First-principles data

With r2SCAN+rVV10, we obtain for BiGaAlSe4 (space group P4/nnc) a Ga 4p electron count per atom (filled states) of 1.7, an Al 3p electron count per atom (filled states) of 1.7, a Se 4p electron count per atom (filled states) of 4.5 and an occupied Se 4p band center relative to the valence band maximum of -2.11 eV.
Calculations on Sc4Ag3Al (space group P4/mmm) with DFT (r2SCAN) yield a Sc 3d electron count per atom (filled states) of 1.9, a Sc 3d-band center vs. E_F (occupied states) of -1.81 eV, an Ag 4d electron count per atom (filled states) of 9.7, an Ag 4d-band center vs. E_F (occupied states) of -5.41 eV, an Al 3p electron count per atom (filled states) of 2.6 and an Al 3p-band center vs. E_F (occupied states) of -2.48 eV.
With DFT (r2SCAN), we obtain for Ti4AuC3 (space group P6_3/mmc) a Ti 3d electron count per atom (filled states) of 2.8, a Ti 3d-band center vs. E_F (occupied states) of -2.88 eV, an Au 5d electron count per atom (filled states) of 9.6, an Au 5d-band center vs. E_F (occupied states) of -4.75 eV, a C 2p electron count per atom (filled states) of 3.4 and a C 2p-band center vs. E_F (occupied states) of -3.32 eV.
Calculations on ScRhIn (space group P-62m) with DFT (r2SCAN) yield an In 5p electron count per atom (filled states) of 2.3 and an In 5p-band center vs. E_F (occupied states) of -2.71 eV.
Calculations on Cd4SeF6 (space group R-3m) with DFT (r2SCAN) yield a Cd 4d electron count per atom (filled states) of 10, an occupied Cd 4d band center relative to the valence band maximum of -7.90 eV, a Se 4p electron count per atom (filled states) of 5.2, an occupied Se 4p band center relative to the valence band maximum of -2.12 eV, a F 2p electron count per atom (filled states) of 5.8 and an occupied F 2p band center relative to the valence band maximum of -4.71 eV.
Calculations on CaPdTe (space group P63/mmc) with DFT (r2SCAN) yield a Pd 4d electron count per atom (filled states) of 9.6, a Pd 4d-band center vs. E_F (occupied states) of -3.48 eV, a Te 5s electron count per atom (filled states) of 1.8, a Te 5s-band center vs. E_F (occupied states) of -12.95 eV, a Te 5p electron count per atom (filled states) of 4.9 and a Te 5p-band center vs. E_F (occupied states) of -4.51 eV.
Calculations on Bi6O8F (space group R-3) with DFT (r2SCAN) yield a Bi 6s electron count per atom (filled states) of 1.8, a Bi 6s-band center vs. E_F (occupied states) of -11.37 eV, a Bi 6p electron count per atom (filled states) of 1.5, a Bi 6p-band center vs. E_F (occupied states) of -6.07 eV, an O 2p electron count per atom (filled states) of 4.7 and an O 2p-band center vs. E_F (occupied states) of -5.29 eV.
With r2SCAN+U, we obtain for Sr2SnVO6 (space group P21/c) a Sn 5s electron count per atom (filled states) of 0.6, an occupied Sn 5s band center relative to the valence band maximum of -7.90 eV, a Sn 5p electron count per atom (filled states) of 0.9, an occupied Sn 5p band center relative to the valence band maximum of -5.26 eV, a V 3d electron count per atom (filled states) of 2.9 and an occupied V 3d band center relative to the valence band maximum of -3.62 eV.